Simulation summary

r2SCAN gives Nb2Au4Cd3 (P-3m1) a DOS near EF (about ±0.2 eV) of 0.567 states/eV per atom, a Hill-averaged shear modulus GH of 31.07 GPa, a VRH-averaged elastic modulus E of 86.44 GPa, an elastic tensor component C11 of 216.2 GPa, an elastic tensor component C12 of 112.8 GPa and an elastic tensor component C13 of 92.42 GPa.

LDA gives perovskite-type CMn₄ (Pm3̄m) (remark: doubtful: the run may have ended in a false, metastable or unconverged electronic or spin state) a DOS near EF (about ±0.2 eV) of 1.289 states/eV per atom and a maximum site-projected spin moment of 0.000 Bohr magnetons.

r2SCAN predicts that Rh₃Si₂Y (P6/mmm) has a DOS near EF (about ±0.2 eV) of 0.270 states/eV per atom.

r2SCAN gives Al₆MoNb (P4/mmm) (-1.5% uniaxial strain along [001]) a DOS near EF (about ±0.2 eV) of 0.434 states/eV per atom, a strain energy Es of 2.655 meV per atom and a uniaxial stress σ (positive in tension) of -3.692 GPa.

HSE06 predicts that ZrRhAs (P4/nmm) has a DOS near EF (about ±0.2 eV) of 0.603 states/eV per atom.

r2SCAN gives FeCoSi (P63/mmc) a DOS near EF (about ±0.2 eV) of 0.655 states/eV per atom, a spin polarization near EF of -44.30 % and a maximum site-projected spin moment of 2.657 Bohr magnetons.

HSE06 predicts that AlBa₂Zn (Imm2) (-2.25% biaxial strain in the (100) plane) (remark: doubtful: the k-mesh, or the interpolation on it, may be too coarse) has a DOS near EF (about ±0.2 eV) of 0.545 states/eV per atom, a mean Fermi velocity ⟨vF⟩ of 4.304 10⁵ m/s and a strain energy Es of 6.570 meV per atom.

r2SCAN gives AgCoNi₂Pd₄ (P4mm) (on the lattice of CoPd4Ni2Cu) a DOS near EF (about ±0.2 eV) of 0.897 states/eV per atom, a spin polarization near EF of -68.17 % and a maximum site-projected spin moment of 2.171 Bohr magnetons.

HSE06 gives CaGa₃Zn (I4̄m2) a DOS near EF (about ±0.2 eV) of 0.169 states/eV per atom, a Hill-averaged shear modulus GH of 42.19 GPa, a VRH-averaged elastic modulus E of 102.3 GPa, an elastic tensor component C11 of 110.0 GPa, an elastic tensor component C12 of 26.57 GPa and an elastic tensor component C13 of 31.16 GPa.

AM05 gives LiO₆Ti₃ (Cm) a DOS near EF (about ±0.2 eV) of 0.557 states/eV per atom, a spin polarization near EF of 49.14 % and a maximum site-projected spin moment of 0.377 Bohr magnetons.

LDA predicts that F₆NiRb (R3̄m) has a DOS near EF (about ±0.2 eV) of 0.838 states/eV per atom, a spin polarization near EF of -73.80 % and a maximum site-projected spin moment of 0.371 Bohr magnetons.

PBEsol predicts that ScTaBi (I4/mmm) has a DOS near EF (about ±0.2 eV) of 0.653 states/eV per atom.

HSE06 predicts that tetragonal IrTi (-0.8% uniaxial strain along [110]) has a DOS near EF (about ±0.2 eV) of 0.577 states/eV per atom, a mean Fermi velocity ⟨vF⟩ of 5.845 10⁵ m/s, a strain energy Es of 0.583 meV per atom and a uniaxial stress σ (positive in tension) of -1.583 GPa.

r²SCAN+rVV10 gives In₂Ni₃Te₂ (C2/m) (+1.5% biaxial strain in the (100) plane) a DOS near EF (about ±0.2 eV) of 0.483 states/eV per atom.

TASK gives Pb₃SeTe₂ (Cmmm) a DOS near EF (about ±0.2 eV) of 0.270 states/eV per atom.

r2SCAN predicts that mitrofanovite Pt₃Te₄ (R3̄m) (at 1 GPa) has a DOS near EF (about ±0.2 eV) of 0.308 states/eV per atom.

r2SCAN gives AuCu₃ (I4/mmm) (+4.5% uniaxial strain along [001]) a DOS near EF (about ±0.2 eV) of 0.267 states/eV per atom, a mean Fermi velocity ⟨vF⟩ of 11.00 10⁵ m/s, a strain energy Es of 6.420 meV per atom and a uniaxial stress σ (positive in tension) of 3.864 GPa.

LAK gives Cr3Pt4 (I4/mmm) a DOS near EF (about ±0.2 eV) of 1.028 states/eV per atom.

MGGAC gives Sc₃Si₂Sn₃ (P6̄2m) (+5.4% shear strain between [1-100] and [11-20]) a DOS near EF (about ±0.2 eV) of 0.421 states/eV per atom.

AM05 predicts that CuFe₂Zr₃ (Cmmm) (+1% biaxial strain in the (001) plane) has a DOS near EF (about ±0.2 eV) of 0.703 states/eV per atom.

mTASK predicts that Ga₂Pu (P6/mmm) has a DOS near EF (about ±0.2 eV) of 0.810 states/eV per atom, a mean Fermi velocity ⟨vF⟩ of 2.620 10⁵ m/s, a spin polarization near EF of 59.74 % and a maximum site-projected spin moment of 5.651 Bohr magnetons.

rev-vdW-DF2 predicts that HfPt2Se5Te (P3m1) (+0.75% biaxial strain in the (0001) plane) has a DOS near EF (about ±0.2 eV) of 0.151 states/eV per atom.

SCAN predicts that CMg₂NTi₄ (P3̄m1) has a DOS near EF (about ±0.2 eV) of 0.622 states/eV per atom.

r²SCAN+SOC predicts that PdV₄ (Fmmm) (at 4 GPa) has a DOS near EF (about ±0.2 eV) of 1.161 states/eV per atom.

LDA (VWN) predicts that AgHgPd₂ (Fm3̄m) has a DOS near EF (about ±0.2 eV) of 0.277 states/eV per atom and a mean Fermi velocity ⟨vF⟩ of 7.763 10⁵ m/s.

PBEsol predicts that Ag₇Sn (Fmmm) has a DOS near EF (about ±0.2 eV) of 0.250 states/eV per atom.

r2SCAN predicts that Cu₅TlZn₄ (P4/mmm) has a DOS near EF (about ±0.2 eV) of 0.239 states/eV per atom.

r2SCAN gives FeSbZr (P6₃mc) a DOS near EF (about ±0.2 eV) of 0.441 states/eV per atom, a spin polarization near EF of -31.60 % and a maximum site-projected spin moment of 2.121 Bohr magnetons.

LAK gives Pt7Cu (Fm-3m) a DOS near EF (about ±0.2 eV) of 1.178 states/eV per atom.

r2SCAN gives Nb₅Sn₂V (P4̄m2) (remark: doubtful: the cells may differ in a second way, such as a distortion that only some of them made, so their differences needn't come from the stated change) a DOS near EF (about ±0.2 eV) of 1.406 states/eV per atom.

PBEsol gives Zr2GaB (R-3m) a DOS near EF (about ±0.2 eV) of 0.464 states/eV per atom, a mean Fermi velocity ⟨vF⟩ of 4.592 10⁵ m/s, a Hill-averaged shear modulus GH of 60.06 GPa, a VRH-averaged elastic modulus E of 153.8 GPa, an elastic tensor component C11 of 221.2 GPa and an elastic tensor component C12 of 63.09 GPa.

PBEsol gives AlCoTi₂ (I4/mmm) a DOS near EF (about ±0.2 eV) of 0.881 states/eV per atom, a spin polarization near EF of 13.64 % and a maximum site-projected spin moment of 0.484 Bohr magnetons.